First-principles data

Crystal; Space group; Case; Functional; Remark; Result; measured
Ni2Si; P-62m; at 5 GPa; PBE+rVV10L; -; DOS within ~0.2 eV of E_F 0.385 states/eV per atom; -
Pt5TlSi; P4/mmm; +0.75% biaxial strain in the (001) plane; PBE+rVV10L; -; DOS within ~0.2 eV of E_F 0.492 states/eV per atom; -
Co₇Cu₃; Amm2, no. 38; +2% uniaxial strain along [010]; DFT (PBEsol); -; "DOS within ~0.2 eV of E_F 0.810 states/eV per atom; near-E_F spin polarization -55.47 %; maximum local spin moment 1.646 μB; E(ε) − E(0) 3.572 meV/atom; uniaxial stress (+ tensile, − compressive) 4.953 GPa"; -
NiAs-type CrSb; P6₃/mmc, no. 194; +1% uniaxial strain along [11-20]; DFT-LDA; -; "DOS within ~0.2 eV of E_F 0.582 states/eV per atom; Fermi-surface average of v_F 4.548 10⁵ m/s; near-E_F spin polarization 29.43 %; maximum local spin moment 2.993 μB"; unstrained CrSb (hexagonal, P63/mmc): ordered moment 2.7 μB (for Cr, neutron diffraction)
W₂BSi; P-6m2, no. 187; on the lattice of W2CSi; DFT (PBE); -; "DOS within ~0.2 eV of E_F 0.677 states/eV per atom; Fermi-surface average of v_F 3.635 10⁵ m/s"; -
AlVGe₂; R3m, no. 160; -; revPBE; -; "DOS within ~0.2 eV of E_F 0.718 states/eV per atom; Fermi-surface average of v_F 4.414 10⁵ m/s"; -
Hg₂PbP₂; P-4m2, no. 115; at 6 GPa; AM05; -; DOS within ~0.2 eV of E_F 0.403 states/eV per atom; -
Ba₂RuNbO₆; P4/mmm, no. 123; +3% biaxial strain in the (110) plane, other dimensions held; vdW-DF2; -; "DOS within ~0.2 eV of E_F 0.301 states/eV per atom; near-E_F spin polarization -39.08 %; maximum local spin moment 0.921 μB; E(ε) − E(0) 24.53 meV/atom; average in-plane stress (σ_xx + σ_yy)/2 (tensile > 0) 8.253 GPa"; -
NiSn; Pm-3m, no. 221; on the lattice of NiAl; DFT (PBE); -; "DOS within ~0.2 eV of E_F 0.339 states/eV per atom; Fermi-surface average of v_F 6.033 10⁵ m/s; maximum local spin moment 0.000 μB"; -
PtNi2RuAl2; P4mm; -; DFT (PBE); -; "DOS within ~0.2 eV of E_F 0.909 states/eV per atom; orientationally averaged unscreened plasma frequency 4.001 eV; basal-plane Drude plasma energy ħω_p 4.135 eV; Drude ħω_p (c-axis component) 3.720 eV; direction-averaged resistivity scaling figure of merit (ρ_0λ) 11.00 10⁻¹⁶ Ω m²; in-plane ρλ product 9.872 10⁻¹⁶ Ω m²"; -
ScPb₂VO₆; P4/mmm, no. 123; -; DFT (PBE); doubtful; DOS within ~0.2 eV of E_F 0.050 states/eV per atom; -
Sc₂Ni₂SnS; R3m, no. 160; +2% biaxial strain in the (0001) plane; DFT-LDA; doubtful; DOS within ~0.2 eV of E_F 0.129 states/eV per atom; -